First-principles data

Q: What does DFT-HSE06 give for RbAuSe₂ [Pmmm, No. 47]?
A: The formation energy per atom is -0.6 eV atom⁻¹.

Task: estimate the DD-r2SCANH with spin-orbit coupling result for rubidium hexafluoroplumbate (Rb₂PbF₆) [Fm3̄m, No. 225].
Answer: calculated bandgap 8.9 eV

Q: What does DFT-r2SCAN give for Ba₂SrSb₂ [Pnma, No. 62]?
A: The crystal density is 4.74 g/cm3, the signed distance to the hull of all other phases (positive above) is 21 meV atom⁻¹ and the atomisation energy per atom is 3.46 eV atom⁻¹.

Task: estimate the DFT-r2SCAN result for Fe2PdP [I-42m].
Answer: mean atomic volume 13 Å³ per atom

Task: estimate the DFT-r2SCAN result for ScMnGe [P6̄2m, No. 189].
Answer: mean atomic volume 17 Å³ per atom

Q: What does r2SCAN+U give for Li₄Co₅O₁₀ [C2/m, No. 12]?
A: The net magnetic moment μ is 0.0 μ_B/atom.

Task: estimate the rev-vdW-DF2 result for PtTe₂Br₆ [P1̄, No. 2].
Answer: formation energy per atom -0.3 eV atom⁻¹

Q: What does r2SCAN+rVV10 give for calcite-type indium borate?
A: The crystal density is 5.54 g/cm3, the signed distance to the hull of all other phases (positive above) is -93 meV atom⁻¹ and the atomisation energy per atom is 5.84 eV atom⁻¹.

Q: What does DFT-r2SCAN give for BaAl₂O(BO₃)₂ [R32, No. 155]?
A: The crystal density is 3.02 g/cm3, the signed distance to the hull of all other phases (positive above) is 13 meV atom⁻¹ and the atomisation energy per atom is 6.52 eV atom⁻¹.

Q: What does r2SCAN+rVV10 give for Mg4TeSe2S [I-42m]?
A: The crystal density is 3.22 g/cm3, the signed distance to the hull of all other phases (positive above) is 42 meV atom⁻¹ and the atomisation energy per atom is 3.66 eV atom⁻¹.

Task: estimate the r2SCAN+rVV10 result for AgMnP₂Se₆ [C2, No. 5].
Answer: mean atomic volume 24 Å³ per atom

Q: What does DFT-r2SCAN give for KCuSe [P6₃/mmc, No. 194]?
A: The net magnetic moment μ is 0.0 μ_B/atom.